Within rev-vdW-DF2, C5H4Et adsorbed on Ir(100) (1.19 nm² cell) is found to have a work function at a coverage of 3.4 per nm² of 3.61 eV and an average Bader charge per adsorbate at a coverage of 3.4 nm⁻² of -0.34 e.